Simulation summary

r2SCAN run on reduced-density amorphous InGaZnO₄ (ρ = 5.24 g cm⁻³), O atom (bonded to 1 Ga and 2 Zn; 3.83 Å from the defect) at interstitial H (charge -1; as a hydroxyl; nearest metals Zn at 2.4 Å, Zn at 2.4 Å, Ga at 2.7 Å, In at 3.0 Å and Zn at 3.4 Å) (remark: not checked against measurements; a learned potential made the glass; metals trap two of the electrons, and in HSE06 such forms are almost never as stable as charge +1; includes a lasting rearrangement of the glass; without the cell's charged background, about 0.2 eV higher per unit of positive charge; with the core hole its sign may differ) finished: initial-state O 1s binding-energy shift (relative to its element's mean in the defect-free film) = -0.41 eV, initial-state O 1s binding-energy shift (relative to the same atom without the defect) = -0.10 eV